First-principles data

Co2Al5 (P63/mmc), Pt substituting for Co (12-fold site), 1 in 8 by DFT (LDA) => density of states within about 0.4 eV of the Fermi energy 0.273 states/eV per atom
Co₂₁NiPt₂ (Immm) by DFT-r2SCAN => density of states within about 0.4 eV of the Fermi energy 0.863 states/eV per atom, near-E_F spin polarization -70.11 %, maximum local spin moment 2.005 μB, ΔE_mix vs. Fm3̄m Co₇Pt and Fm3̄m Co₇Ni 1.482 meV atom⁻¹
La6SbBi5 (C2/m) by DFT-r2SCAN => density of states within about 0.4 eV of the Fermi energy 0.130 states/eV per atom
MnP-type PdSi (Pnma), point defect Pt(Pd), 1 in 16 by DFT-r2SCAN => density of states within about 0.4 eV of the Fermi energy 0.262 states/eV per atom
Co₅NiAl₆ (P2/m) by optB86b-vdW => density of states within about 0.4 eV of the Fermi energy 0.544 states/eV per atom
Cu₇In₆ (R3̄m), point defect Zn(In) (16-fold site), 1 in 24 by DFT-r2SCAN => density of states within about 0.4 eV of the Fermi energy 0.320 states/eV per atom
MgNiAu₆ (P4/mmm), point defect Cu(Ni), 1 in 4 by DFT-PBEsol => density of states within about 0.4 eV of the Fermi energy 0.445 states/eV per atom
La₄Ni₃Sb₈ (P4̄m2) by MVS => density of states within about 0.4 eV of the Fermi energy 0.588 states/eV per atom